Q: What does PBEsol give for the (001) surface of FeB-type ZrSi (slab thickness = 7.9 Å)?
A: The D(E) averaged from about 0.2 eV below to about 0.2 eV above EF is 0.862 states/eV per atom.